First-principles data

When Li2Lu2Pd2PbSi (space group R3m) is calculated with HSE06, the formation enthalpy is -0.76 eV/atom.

We ran MS1 on Ir2Mo5Ti (space group P-4m2) (remark: doubtful: it includes the strain energy of another functional's geometry) and found that its formation enthalpy is -0.24 eV/atom.

When FeMn5Pt6 (space group C2/m) is calculated with PBEsol (remark: not the ground state), the formation enthalpy is -0.11 eV/atom.

When As4B5N (space group R3m) is calculated with PBEsol, the formation enthalpy is 0.10 eV/atom.

When As3In4P (space group Amm2) is calculated with rSCAN, the formation enthalpy is -0.38 eV/atom.

When Ni2Ti3Zn (space group P4/mmm) is calculated with PET-OMat-S (machine-learned potential), the formation enthalpy is -0.30 eV/atom.

When Fe2GeLa (space group P6_3/mmc) is calculated with MACE-MPA-0 (machine-learned potential), the formation enthalpy is -0.26 eV/atom.

We ran HSE06 on Mg2Cd3S3Se2 (space group Imm2) and found that its formation enthalpy is -1.05 eV/atom.

We ran HSE06 on ScAuSn (space group P-6m2) (remark: doubtful: it includes the strain energy of another functional's geometry) and found that its formation enthalpy is -0.66 eV/atom.

When S2Si (space group P6_3/mmc) is calculated with HSE06+D3(BJ) (remark: doubtful: it includes the strain energy of another functional's geometry), the formation enthalpy is -0.28 eV/atom. When S2Si (Ibam) is measured, the formation enthalpy is -250.6 kJ/mol (298 K).

When Pb4Se2SnTe3 (space group R3m) is calculated with PBEsol, the formation enthalpy is -0.42 eV/atom.

We ran mBEEF on CuSe3TiTl (space group P2_1/m) (remark: doubtful: it includes the strain energy of another functional's geometry) and found that its formation enthalpy is -0.76 eV/atom.